NiAl3 (C2/m), (010) surface, 6.9 Å film by DFT (PBEsol) -> average nearest-neighbor distance 2.528 angstrom, slab thickness d between the centres of the outermost atoms 5.761 angstrom, shortest interatomic distance 2.403 angstrom
AlN, (0001) film, about 15 Å thick, with In for the outermost Al by DFT (PBE) -> average nearest-neighbor distance 1.934 angstrom, thickness excluding van der Waals radii 13.93 angstrom, minimum distance d_min from a substitution site to any atom in the rest of the slab 1.982 angstrom
As2Se3 (R-3m), isolated sheet, 1-layer-thick film by PBE+D3(BJ) -> average nearest-neighbor distance 2.655 angstrom, thickness excluding van der Waals radii 6.451 angstrom, unit-cell edge length a 3.754 angstrom
trigonal Te (P3_121), (0001) face, t_film = 8.0 Å by DFT-LDA -> average nearest-neighbor distance 2.964 angstrom, slab thickness d between the centres of the outermost atoms 5.576 angstrom, shortest interatomic distance 2.964 angstrom
lautite (CuAsS) (Pnma), (010) surface, 3.8 Å film by r2SCAN meta-GGA -> average nearest-neighbor distance 2.207 angstrom, slab thickness d between the centres of the outermost atoms 2.077 angstrom, shortest interatomic distance 2.190 angstrom
Pd2TeSeS2, sheet by DFT (PBE) -> average nearest-neighbor distance 2.350 angstrom, thickness excluding van der Waals radii 1.605 angstrom, unit-cell edge length a 5.696 angstrom, unit-cell edge length b 5.862 angstrom, avg. distance from Se to its 3 NNs 2.405 angstrom, avg. distance from S to its 3 NNs 2.363 angstrom
SnGeSe2 (Pmc2_1), isolated sheet, 3 layers thick by rVV10 -> average nearest-neighbor distance 2.671 angstrom, thickness excluding van der Waals radii 14.35 angstrom, mean interlayer spacing ⟨d⟩ 5.761 angstrom
CsRbLu2Se4 (C2/m), (010) face, t_film = 10.4 Å by DFT (PBE) -> average nearest-neighbor distance 2.941 angstrom, slab thickness d between the centres of the outermost atoms 9.713 angstrom, shortest interatomic distance 2.665 angstrom
AlGa3P2Br2, isolated sheet by DFT (PBEsol) -> average nearest-neighbor distance 2.452 angstrom, thickness excluding van der Waals radii 8.751 angstrom, unit-cell edge length a 3.585 angstrom, unit-cell edge length b 4.908 angstrom, avg. distance from Al to its 4 NNs 2.407 angstrom, avg. distance from Ga to its 4 NNs 2.517 angstrom
rocksalt AgCl (Fm-3m), (001) face, t_film = 11.2 Å by DFT (PBE) -> average nearest-neighbor distance 2.780 angstrom, slab thickness d between the centres of the outermost atoms 8.584 angstrom, shortest interatomic distance 2.755 angstrom
Ta3B4 (Immm), (010) face, t_film = 6.5 Å by DFT (PBEsol) -> average nearest-neighbor distance 2.019 angstrom, slab thickness d between the centres of the outermost atoms 4.938 angstrom, shortest interatomic distance 1.755 angstrom
orthorhombic tridymite (SiO2) (C222_1), (110) face, t_film = 4.4 Å by DFT (PBE) -> average nearest-neighbor distance 1.648 angstrom, slab thickness d between the centres of the outermost atoms 2.290 angstrom, shortest interatomic distance 1.628 angstrom
Re3Ir (I4/mmm), (100) face, t_film = 5.8 Å by DFT (PBEsol) -> average nearest-neighbor distance 2.651 angstrom, slab thickness d between the centres of the outermost atoms 3.744 angstrom, shortest interatomic distance 2.641 angstrom
RuCuAl4 (I422), (100) face, t_film = 9.0 Å by DFT (PBE) -> average nearest-neighbor distance 2.522 angstrom, slab thickness d between the centres of the outermost atoms 7.408 angstrom, shortest interatomic distance 2.494 angstrom
MgZn2SeTe2 (Imm2), (100) face, t_film = 4.3 Å by DFT (PBEsol) -> average nearest-neighbor distance 2.492 angstrom, slab thickness d between the centres of the outermost atoms 2.602 angstrom, shortest interatomic distance 2.356 angstrom
CsCl-type RbBr (Pm-3m), (110) surface, 11.5 Å film by DFT (PBEsol) (remark: doubtful) -> average nearest-neighbor distance 3.537 angstrom, slab thickness d between the centres of the outermost atoms 8.782 angstrom, shortest interatomic distance 3.535 angstrom